First-principles data

| compound | system | theory | remark | result |
|---|---|---|---|---|
| Si dangling bond with two Ge back bonds and one Si back bond near the interface between a HfO₂/SiO₂ stack and Si₀.₇₅Ge₀.₂₅(001) strained to the Si lattice constant | 0.6 Å into the Si0.75Ge0.25 from interface 4, the lower (001) face of Si0.75Ge0.25 against SiO2, total charge 0, reaction: Si• + H2 → Si-H + H | r²SCAN+rVV10 | one path at one site in one model; the released atom ends up bonded, not free; an end point may not be fully relaxed; the path dips below its end; the same calculation in HSE06 missed its lab check | energy of the final state with respect to the neutral dangling bond plus free H₂ 0.76 eV |
| near-interface Si dangling bond with three C back-bonds at SiO₂/4H-SiC(11̄00) | 0.2 Å into the 4H-SiC from interface 1, total charge 0, reaction: Si• + H2 → Si-H + H | r2SCAN | one path at one site in one model; the end was held apart, and is no minimum; the same calculation in HSE06 missed its lab check | energy of the final state with respect to the neutral dangling bond plus free H₂ 0.89 eV |
| Ge DB backed by three Ge atoms near the Ge(001)/SiO₂ interface | 1.1 Å into the Ge from interface 2, total charge 0, reaction: Ge• + H2 → Ge-H + H | r2SCAN | one path at one site in one model; the end was held apart, and is no minimum; not checked against measurements | energy of the final state with respect to the neutral dangling bond plus free H₂ 1.49 eV |
| a Si dangling bond (backed by three Si) near the interface of SiO2 on Si(001) | 0.7 Å into the Si from interface 2, total charge 0, reaction: Si• + H2 → Si-H + H | HSE06 | one path at one site in one model; the released atom ends up bonded, not free; an end point may not be fully relaxed; the path dips below its end; this method missed its lab check | energy of the final state with respect to the neutral dangling bond plus free H₂ 0.16 eV |
| an N dangling bond (backed by three Ga) near the interface of SiO2 on the polar faces of GaN | 1.0 Å into the GaN from interface 2, the N face, (000-1), of GaN against SiO2, total charge 0, reaction: N• + H2 → N-H + H | r2SCAN | one path at one site in one model; the products have a lower arrangement; not checked against measurements | energy of the final state with respect to the neutral dangling bond plus free H₂ 0.18 eV |
| an N dangling bond (backed by two Ga and one Al) near the interface of Al2O3 on Al0.25Ga0.75N(0001) | 1.1 Å into the Al0.25Ga0.75N from interface 2, the N face, (000-1), of Al0.25Ga0.75N against Al2O3, total charge 0, reaction: N• + H2 → N-H + H | HISS | one path at one site in one model; not checked against measurements | energy of the final state with respect to the neutral dangling bond plus free H₂ 0.26 eV; E(separated products) − E(separated reactants) -0.31 eV |
| SiO₂ on pseudomorphic Si₀.₇₅Ge₀.₂₅(110) with the in-plane lattice constant of Si | Si dangling bond (backed by three Si, a centre of the Pb family) near the interface, 0.9 Å into the Si0.75Ge0.25 from interface 1, total charge 0, reaction: Si• + H2 → Si-H + H | HISS | one path at one site in one model; the released atom ends up bonded, not free; the products have a lower arrangement; the same calculation in HSE06 missed its lab check | energy of the final state with respect to the neutral dangling bond plus free H₂ 0.43 eV |
| a Ga dangling bond (backed by three N) near the interface of Si3N4 on GaN(1-100) | 0.7 Å into the GaN from interface 1, total charge 0, reaction: Ga• + H2 → Ga-H + H | r2SCAN | one path at one site in one model; the end was held apart, and is no minimum; not checked against measurements | energy of the final state with respect to the neutral dangling bond plus free H₂ 1.65 eV |
| a Ga dangling bond (backed by three N) near the interface of Al2SiO5 on GaN(0001) | 0.9 Å into the GaN from interface 1, the Ga face, (0001), of GaN against Al2SiO5, total charge 0, reaction: Ga• + H2 → Ga-H + H | r2SCAN | one path at one site in one model; the end was held apart, and is no minimum; the released atom ends up bonded, not free; not checked against measurements | energy of the final state with respect to the neutral dangling bond plus free H₂ 1.46 eV |
| N dangling bond (backed by two Si and one Ga) near the interface of Si₃N₄ on the polar faces of Al₀.₂₅Ga₀.₇₅N | 1.5 Å into the amorphous Si3N4 from interface 1, the metal face, (0001), of Al0.25Ga0.75N against Si3N4, total charge 0, reaction: N• + H2 → N-H + H | HSE06 | one path at one site in one model; the bonds that change differ from those named; the released atom ends up bonded, not free; not checked against measurements | energy of the final state with respect to the neutral dangling bond plus free H₂ -1.58 eV; E(separated products) − E(separated reactants) -0.44 eV |
| a Ge dangling bond (backed by three Ge) near the interface of HfO2 on Ge(001) | 0.7 Å into the Ge from interface 2, the lower (001) face of Ge against HfO2, total charge 0, reaction: Ge• + H2 → Ge-H + H | LC-ωPBE | one path at one site in one model; the released atom ends up bonded, not free; an end point may not be fully relaxed; may include a change elsewhere in the stack; not checked against measurements | energy of the final state with respect to the neutral dangling bond plus free H₂ 0.46 eV; E(separated products) − E(separated reactants) 1.19 eV |
| Si dangling bond (backed by three Si) near the interface of HfO2/SiO2 on Si(001) (model 2) | 0.6 Å into the Si from interface 1, the upper (001) face of Si against SiO2, total charge 0, reaction: Si• + H2 → Si-H + H | HSE06 | one path at one site in one model; the products have a lower arrangement; this method missed its lab check | energy of the final state with respect to the neutral dangling bond plus free H₂ 1.09 eV |
| threefold-coordinated In atom (two As neighbors, one O neighbor, one dangling bond) near the HfO₂/In-terminated InAs(001) interface | 0.3 Å into the InAs from interface 1, the upper cation-terminated (001) face of InAs against HfO2, total charge 0, reaction: In• + H2 → In-H + H | r2SCAN | one path at one site in one model; the released atom ends up bonded, not free; an end point may not be fully relaxed; the path dips below its end; not checked against measurements | energy of the final state with respect to the neutral dangling bond plus free H₂ 1.32 eV |
| dangling bond on an N atom bonded to two Si, near the Si₃N₄–Si(001) interface | 3.3 Å into the amorphous Si3N4 from interface 1, total charge 0, reaction: N• + H2 → N-H + H | LC-ωPBE | one path at one site in one model; the bonds that change differ from those named; an end point may not be fully relaxed; the path dips below its end; not checked against measurements | energy of the final state with respect to the neutral dangling bond plus free H₂ 0.04 eV |
| near-interface C dangling bond with three Si back-bonds at Al₂O₃/4H-SiC(0001) | 0.9 Å into the 4H-SiC from interface 2, the C face, (000-1), of 4H-SiC against Al2O3, total charge 0, reaction: C• + H2 → C-H + H | RPBE | one path at one site in one model; the released atom ends up bonded, not free; the products have a lower arrangement; the same calculation in HSE06 missed its lab check | energy of the final state with respect to the neutral dangling bond plus free H₂ 0.95 eV |
| N DB with three Ga back bonds near the Al₂O₃/(0001) GaN interface | 1.1 Å into the GaN from interface 2, the N face, (000-1), of GaN against Al2O3, total charge 0, reaction: N• + H2 → N-H + H | RPBE | one path at one site in one model; the released atom ends up bonded, not free; not checked against measurements | energy of the final state with respect to the neutral dangling bond plus free H₂ 0.26 eV; E(separated products) − E(separated reactants) -0.02 eV |